According to DFT-PBEsol, a (010)-oriented slab of Ag1 W5 (~14 Å thick ({100} of the parent cubic lattice), outermost W replaced by Ta) has a work function of 4.4 eV.
According to DFT-r2SCAN, the (110) surface plane of Hf1 Mo1 Pd1 Ti1 in P4mm, no. 99 (4.6 Å thick film) has a work function of 4.2 eV.
According to DFT-PBEsol, the (110) surface plane of Mn5 Nb4 Zr1 in P4/mmm, no. 123 (4.3 Å thick film) has a work function of 4.3 eV.
According to DFT-PBEsol, the (100) surface of YFeGe in I4/mmm (6.0 Å film) has a work function of 3.6 eV.